Computed values

r²SCAN run on Rb₂NpSi₃O₉ (space group P6₃/m, #176), 237Np nuclear gamma resonance (NGR) spectrum finished: δ(Np) relative to NpAl₂ = -9 mm/s
r²SCAN run on LaScNpO₆ (space group P-31c, #163), 237Np nuclear gamma resonance (NGR) spectrum finished: δ(Np) relative to NpAl₂ = -62 mm/s